Computed values

Crystal & Symmetry & System & Functional & Remark & Result \\
\hline
clean W(110) & - & tetrakis(dimethylamido)hafnium adsorbed on a full inhibitor layer of pyrrole (bound by pyrrole → C4H4N* + ½ H2; 4.7 per nm²), less one molecule per cell,, 1.48 nm² cell, gas at 10 Pa & transition-state theory on rev-vdW-DF2//r²SCAN+rVV10 & not checked against measurements; with estimated vibrations & common logarithm of the fraction of sites occupied by the intact molecule at equilibrium at 250 °C, disregarding reactions -6.8 \\
Ta & Im-3m, No. 229 & under a constant hydrostatic tension of 2 GPa, in tension along [111], other stresses relaxed, stress and strain counted from the hydrostatic state & r2SCAN & the structure may change to another form before the highest stress; past the first instability in r2SCAN & min. Ta-Ta distance at max. stress (neighbors defined at zero strain) 2.8 Å; d$_{max}$(Ta–Ta) at peak stress over the neighbour pairs of the undeformed lattice 3.95 Å \\
β-N$_{4}$Si$_{3}$ & P6$_{3}$/m, No. 176 & Ga substitutional on Si (GaSi), net spin 1 μB at charge 0 and 0 μB at charge -1 & HISS & from an extrapolated curve; such barriers missed their lab check, and real ones can be far lower & hole capture barrier E$_{b}$ (classical, CCD, initial charge state q = -1) 0.01 eV \\
the 180° domain wall on (100) in polar orthorhombic (Pca21) HfO2 & - & with the tetragonal pattern kept and the polar layers in register & r²SCAN+rVV10 & - & mean bond distance around Hf atoms in the domain interior 2.143 Å; ⟨d(Hf)⟩ at the DW 2.142 Å; average bond distance around Hf in the transition state of domain-wall migration 2.145 Å \\
clean Mo(110) & - & ordered monolayer of the carboxylic acid C11H5F17O2 (R-COOH → RCOO* + ½ H2, R = 1H,1H,2H,2H-perfluorodecyl), 3.58 molecules per nm², 1 per cell & optB88-vdW on rev-vdW-DF2 geometries & not checked against measurements; a carboxylate has bent over, and binds through its carbon too & ΔE$_{rxn}$ per molecule (vs uncoated surface + gas, negative if favourable) -3.41 eV \\
alpha-quartz SiO2 & P3221 & vacancy of Si next to interstitial H, charge +1, spin 1, about C1 symmetry, nucleus: Si with 4 O at 1.61 to 1.70 Å, 3.7 Å from the atom with the most spin & HSE06 & the isotropic part lacks core polarization & ²⁹Si Fermi contact term -0.15 MHz; anisotropic ²⁹Si hyperfine constant b (A∥ = a + 2b) -0.26 MHz \\
melt-quenched amorphous InGaZnO$_{4}$ (quench rate 270 K/ps) & - & nearest metal to an H on metal at interstitial H (charge -1) & HSE06 ΔSCF on r²SCAN geometries & not checked against measurements; a learned potential made the glass; without the cell's charged background, about 0.2 eV higher per unit of positive charge; some sites include a lasting rearrangement of the glass; most sites probably have a lower form & minimum In 3d core-level binding-energy shift over 6 In sites (relative to the In mean in the defect-free film) -0.71 eV; In 3d core-level shift (CLS) from the mean In 3d BE of the defect-free film, maximum across the 6 sites that are In 0.21 eV \\
rutile F$_{2}$Mg & P4$_{2}$/mnm, No. 136 & Si substitutional on F (SiF) & DD-RSH-CAM & - & r$_{min}$(Si–Mg), charge state q = -3 2.41 Å; silicon displacement from the lattice site in the -3 charge state 1.37 Å \\
diamond cubic Si & Fd-3m & Au on Si's site next to Te on Si's site, net spin 1 μB at charge 0 and 0 μB at charge -1 & DD-r²SCAN & - & ΔQ (0/-1) 2.27 amu^½ Å; max. atomic displacement, 0/-1 0.11 Å \\
amorphous In-Ga-Zn-O (In:Ga:Zn = 5:1:3) & - & O atom (bonded to 1 In, 1 Ga and 1 Zn; 3.36 Å from the defect) at an O vacancy (charge 0; the missing O was bonded to 2 In, 1 Ga and 1 Zn; nearest metals Ga at 1.8 Å, In at 2.1 Å, In at 2.1 Å, Zn at 2.5 Å and Ga at 3.5 Å) & LAK on r²SCAN geometries & such values missed their lab check; a learned potential made the glass & ¹⁷O NMR quadrupolar coupling parameter C_Q 4.71 MHz \\
Pd$_{2}$Si & P-62m, No. 189 & palladium-on-silicon-site plus silicon monovacancy pair & r2SCAN & not checked against measurements; the vibrations may not be converged with the k-points; may not be converged with the cell's size; the crystal distorts easily, so it may depend on the cell; may be far off, as the crystal is nearly unstable & harmonic TST attempt frequency (Vineyard) for hops along c 7.0 THz \\
an isolated pair of neutral Cl and Tc atoms & - & lowest electronic state found, relative to the separate atoms & scalar-relativistic Hartree-Fock & not checked against measurements & interatomic potential at 0.6 Å 774.5 eV; interatomic potential at 0.7 Å 475.0 eV; interatomic potential at 0.8 Å 297.3 eV; interatomic potential at 0.9 Å 184.6 eV; interatomic potential at 1 Å 115.6 eV; interatomic potential at 1.1 Å 74.71 eV \\
Pca2₁ Hf$_{0.5}$Zr$_{0.5}$O$_{2}$ with 18.8% Y on cation sites, compensated by vacancies on 4.69% of O sites & - & stress-free, one quasi-random Hf13Zr13Y6O61 cell & r²SCAN+rVV10 & not checked against measurements; the polar phase is strongly distorted; a more distorted form of the stress-free polar phase is lower & tr(ε$_{∞}$)/3 4.66 \\
gadolinium-doped wurtzite AlN (16.7% of cation sites) & - & (0001) film at 0% biaxial strain, one quasi-random Al40Gd8N48 cell & PBEsol & the same calculation in r2SCAN+rVV10 missed its lab check & electromechanical coupling coefficient k_t² 8.9 % \\
pristine C54-TiSi$_{2}$(001) & - & reaction [C5H4N]* + HfCl4 → Cl* + [C5H4N]HfCl3* at a full inhibitor layer of pyridine (bound by pyridine → C5H4N* + H*; 3.8 per nm²), less one molecule per cell,, 1.57 nm² cell, gas at 10 Pa & transition-state theory on r²SCAN+rVV10 & not checked against measurements; from a constrained structure, not a true saddle; the product can fall back, so it assumes a further step that takes 1 s; the slab has a lower form; the top may be a constrained point on the way into the layer; with estimated vibrations & lg(r$_{net}$ / s⁻¹) per site, competing pathways excluded, T = 150 °C -14.6; lg(r$_{net}$ / s⁻¹) per site, competing pathways excluded, T = 250 °C -14.4; lg(r$_{net}$ / s⁻¹) per site, competing pathways excluded, T = 350 °C -14.3 \\
one Ga atom on free-standing monolayer 1H-MoS2 with a 21.8° tilt boundary of pentagons and heptagons, with S-S bonds & - & where it lands & r²SCAN+rVV10 & this method missed its lab check & magnitude of z relative to the sheet midplane 3.46 Å \\